Task: estimate the transition-state theory on optB88-vdW//r2SCAN+rVV10 result for the reaction BuSH → SBu* + H* (by S-H scission, with the H going to the surface's O; BuSH = butanethiol) on Mo(110) with a (2×1) overlayer of 0.5 ML O in threefold hollow sites (lateral cell area 1.12 nm², under 10 Pa of gas) (remark: r2SCAN+rVV10 missed its lab check on sticking probabilities; the product can fall back, so it assumes a further step that takes 1 s).
Answer: log10 of the net rate per site in s⁻¹, ignoring competing reactions (150 °C) 2.2, log10 of the net rate per site in s⁻¹, ignoring competing reactions (250 °C) 0.9, log10 of the net rate per site in s⁻¹, ignoring competing reactions (350 °C) -1.4 and log10 of the net rate per site in s⁻¹, ignoring competing reactions (450 °C) -3.1